Simulation summary

CH2OH/Mo(321)
functional: rev-vdW-DF2
net Bader charge on the adsorbate: -0.42 e
work function change on adsorption (one adsorbate per 1.11 nm²): -0.24 eV
highest harmonic wavenumber of the adsorbate: 3396 cm-1

2,2,6,6-tetramethyl-3,5-heptanedione (enol) adsorbed on α-cristobalite SiO2(101) with 4.9 single silanols per nm², coverage 0.61 per nm², intact
functional: r²SCAN+rVV10
net Bader charge on the adsorbate: 0.06 e
vacuum level shift on adsorption: -0.69 eV

SiH3SiH adsorbed on Ni-terminated δ-Ni2Si(100) (axes b < a < c)
functional: rev-vdW-DF2
net Bader charge on the adsorbate: 0.21 e
work function change on adsorption (one adsorbate per 1.05 nm²): -0.04 eV
highest harmonic wavenumber of the adsorbate: 2070 cm-1

CCCHCHCC adsorbed on the Al/Ni termination of NiAl(110)
functional: rev-vdW-DF2
net Bader charge on the adsorbate: -2.67 e
work function change on adsorption (one adsorbate per 0.94 nm²): -0.52 eV
highest harmonic wavenumber of the adsorbate: 3054 cm-1

adsorbed cyclo-C(CHCH)CHCHCHCH on the (211) surface of iridium
functional: rev-vdW-DF2
net Bader charge on the adsorbate: -0.29 e
work function change on adsorption (one adsorbate per 1.09 nm²): -0.98 eV
highest harmonic wavenumber of the adsorbate: 3123 cm-1

adsorbed PF3 on Rh(111) with preadsorbed P at 5.1 atoms/nm², 1.57 nm² cell
functional: rev-vdW-DF2
remark: the surface itself rearranges
net Bader charge on the adsorbate: 0.05 e
work function change on adsorption: 0.05 eV
highest harmonic wavenumber of the adsorbate: 815 cm-1

Ru(CH2CHCHCH)(PhEt) adsorbed on Ru(10-15), PhEt: ethylbenzene
functional: rev-vdW-DF2
net Bader charge on the adsorbate: -0.64 e
work function change on adsorption (one adsorbate per 1.69 nm²): -1.00 eV
highest harmonic wavenumber of the adsorbate: 3084 cm-1

ZrCl4 adsorbed on TiN(111), with a full layer of O in the places of the next N, and H on one O in three, coverage 1.08 per nm², intact
functional: r²SCAN+rVV10
remark: an idealized termination
net Bader charge on the adsorbate: -0.07 e
work function change on adsorption: 2.08 eV

AlMe3 adsorbed on bare IrO2(110), coverage 0.83 per nm², intact
functional: r²SCAN+rVV10
remark: the thin slab distorts; at best metastable, as a reacted form is lower in r2SCAN+rVV10
net Bader charge on the adsorbate: 0.42 e
work function change on adsorption: -1.22 eV

CH3N(CH)CH/Ni(111)
functional: rev-vdW-DF2
net Bader charge on the adsorbate: -0.46 e
work function change on adsorption (one adsorbate per 0.85 nm²): -1.26 eV
highest harmonic wavenumber of the adsorbate: 3050 cm-1

HF/hydroxylated bixbyite Y2O3(111), bridging OH density 3.1 nm⁻², coverage 0.52 per nm², intact
functional: r²SCAN+rVV10
remark: at best metastable, as a reacted form is lower in r2SCAN+rVV10; a bond of the surface opens
net Bader charge on the adsorbate: -0.09 e
vacuum level shift on adsorption: 0.44 eV

HfCl4 on the fully Ge–H terminated Ge(110) surface, coverage 0.74 per nm², intact
functional: r²SCAN+rVV10
net Bader charge on the adsorbate: -0.03 e
vacuum level shift on adsorption: 0.19 eV